With LAK on r²SCAN geometries, we obtain for an O atom (bonded to 2 In, 1 Ga and 1 Zn; 3.21 Å from the defect) at interstitial H (charge -1; as a hydroxyl; nearest metals Ga at 2.4 Å, Ga at 2.5 Å, Ga at 2.7 Å, In at 2.8 Å and Ga at 2.9 Å) in glassy InGaZnO4 (remark: such values missed their lab check; a learned potential made the glass; it may ionize in a larger cell; metals trap two of the electrons, and in HSE06 such forms are almost never as stable as charge +1; the sign means little, as η is near 1) a ¹⁷O quadrupole coupling constant (C_Q) of 1.93 MHz. With r2SCAN meta-GGA, we obtain for an O atom (bonded to 2 In and 1 Ga; 1.68 Å from the defect) at interstitial H (charge +1; as a hydroxyl; nearest metals Zn at 2.4 Å, In at 2.6 Å, Zn at 2.6 Å, Ga at 2.7 Å and In at 2.8 Å) in non-crystalline In–Ga–Zn oxide with [In]:[Ga]:[Zn] = 2:1:1 (remark: such values missed their lab check; a learned potential made the glass; includes a lasting rearrangement of the glass) a ¹⁷O quadrupole coupling constant (C_Q) of 4.11 MHz and an electric-field-gradient (EFG) asymmetry η of 0.54.